DFT results

glassy Ga2O3, Ga atom (bonded to 5 O at 1.85 to 2.15 Å) (the lower in coupling of 2 such), melt-quench model no. 2, without defects
functional: r²SCAN with semicore states
remark: such values missed their lab check; a learned potential made the glass
⁷¹Ga C_Q: -22.9 MHz

SiCl4 on 1 ML H-capped Ge(110) (one H atop each top Ge), intact molecule, surface coverage 0.74 nm^-2
functional: r²SCAN+rVV10
E_def,surf: 0.00 eV
adsorbate strain energy (distortion/interaction analysis): 0.00 eV
adsorbate-surface interaction energy E_int at the adsorbed geometry: -0.30 eV
nonlocal dispersion contribution to the adsorption energy: -0.23 eV
change in zero-point energy upon adsorption: 0.01 eV
harmonic wavenumber of the highest-frequency adsorbate mode: 615 cm^-1

single Al atom on freestanding 1T-TiS2 monolayer with one S vacancy in the top S layer
functional: RPBE on r²SCAN+rVV10 geometries
remark: the same calculation in r2SCAN+rVV10 missed its lab check; a site away from the opening is lower
E_ads at the most favorable site, referenced to the isolated atom, positive for binding: 2.69 eV
energy of the most strongly bound site measured from the adatom state on the pristine sheet: 0.21 eV

aqueous-phase peracetic acid oxidation of the Ge-Si bond in a GeH3-SiH3 cluster representing SiGe, one-step oxidation pathway at c_etchant = 1 M, model with 3 additional explicit H₂O
functional: ωB97M-V/SMD//B3LYP-D4
remark: this method missed its lab check
Gibbs free energy of association of the separated reactants into the reactant complex at 25 °C: 23.9 kJ/mol
Gibbs energy of the transition state relative to the separated reactants (Ge-O forms, Si-O forms, Ge-Si breaks, O-O breaks and H transfer, 25 °C): 113.8 kJ/mol
G_rel of the product complex (25 °C, reference: infinitely separated reactants): -410.3 kJ/mol